Calculations on MnBi [P63/mmc] with WC yield a net magnetization of 1.69 μB per atom. When MnBi (P63/mmc) is measured, the saturation moment per atom is 1.98 μB (NiAs type, annealed above 200 C).
With DFT-PBEsol, we obtain for the FeCo2 (11-20) surface [P-6m2, #187] (film thickness 4.9 Å) a net magnetization of 2.07 μB per atom.
Calculations on a nanosheet of VPtSe2Te2 [Cm, #8] (2-layer slab) with PBE+D3(BJ) yield a net magnetization of 0.14 μB per atom.
With DFT-PBE, we obtain for the Co (001) surface [Fm-3m, #225] (film thickness 15.8 Å) a net magnetization of 1.71 μB per atom.
Calculations on the (110) surface of RuRh2Co2 [I4/mmm] (5.6 Å film) with DFT-PBEsol yield a net magnetization of 0.76 μB per atom.
Calculations on the AlB2-type CrB2 (11-20) surface [P6/mmm, #191] (film thickness 7.4 Å) with DFT (r2SCAN) yield a net magnetization of 0.39 μB per atom.
Calculations on the (001) surface of Ni [Fm-3m] (6.9 Å film) with DFT-PBEsol yield a net magnetization of 0.69 μB per atom.
Calculations on a (110) film of PtNi2 (about 8 Å thick ({100} on the underlying cubic axes)) with DFT (LDA) yield a net magnetization of 0.49 μB per atom.